Simulation summary

When CoNiCu2 in Pmm2 (+1% uniaxial strain along [001]) is calculated with PET-OMat-S (machine-learned potential), the total energy per atom referenced to zero strain is 0.714 meV/atom and the uniaxial stress (+ tensile, − compressive) is 2.010 GPa.
We ran PBE on W2MoSi6 in C222 (+0.5% biaxial strain in the (001) plane) and found that its total energy per atom referenced to zero strain is 0.809 meV/atom and its mean biaxial stress (tension positive) is 1.963 GPa.
We ran r2SCAN on zinc-blende mercury selenide (+4.5% biaxial strain in the (001) plane, other dimensions held) and found that its total energy per atom referenced to zero strain is 34.63 meV/atom and its mean biaxial stress (tension positive) is 3.790 GPa.
When TaRhCo2 in P4/mmm (-0.75% biaxial strain in the (100) plane) is calculated with PET-OMat-S (machine-learned potential), the total energy per atom referenced to zero strain is 1.646 meV/atom and the mean biaxial stress (tension positive) is -2.731 GPa.
We ran MACE-MPA-0+D3(BJ) (machine-learned potential) on WMoS4 in R3m (+2.4% biaxial strain in the (0001) plane, other dimensions held) and found that its total energy per atom referenced to zero strain is 20.45 meV/atom and its mean biaxial stress (tension positive) is 7.282 GPa.
When Si2CGe in P-4m2 (+2% biaxial strain in the (001) plane) is calculated with PET-OMat-S (machine-learned potential), the total energy per atom referenced to zero strain is 4.927 meV/atom and the mean biaxial stress (tension positive) is 2.945 GPa.
We ran PET-OMAD-S (machine-learned potential) on Sn5SSe4 in R-3m (-0.5% biaxial strain in the (0001) plane) and found that its total energy per atom referenced to zero strain is 0.205 meV/atom and its mean biaxial stress (tension positive) is -0.253 GPa.
When Ga3AlAs4 in P3m1 (+1.2% uniaxial strain along [0001]) is calculated with r2SCAN, the total energy per atom referenced to zero strain is 1.510 meV/atom and the uniaxial stress (+ tensile, − compressive) is 1.810 GPa.
We ran r2SCAN on Cd3SeTe2 in P3m1 (-1% uniaxial strain along [0001]) and found that its total energy per atom referenced to zero strain is 0.612 meV/atom and its uniaxial stress (+ tensile, − compressive) is -0.519 GPa.
When Pb2HfTiO6 in Fm-3m (-2.4% uniaxial strain along [110]) is calculated with SevenNet-0 (machine-learned potential), the total energy per atom referenced to zero strain is 4.211 meV/atom and the uniaxial stress (+ tensile, − compressive) is -4.409 GPa.
We ran PBEsol on anatase titanium dioxide (+2% biaxial strain in the (001) plane, other dimensions held) and found that its total energy per atom referenced to zero strain is 12.69 meV/atom and its mean biaxial stress (tension positive) is 9.100 GPa.
We ran rigid-ion Morse (force field) on orthorhombic strontium zirconate in Pnma (+0.75% uniaxial strain along [010]) and found that its total energy per atom referenced to zero strain is 0.664 meV/atom and its uniaxial stress (+ tensile, − compressive) is 2.049 GPa.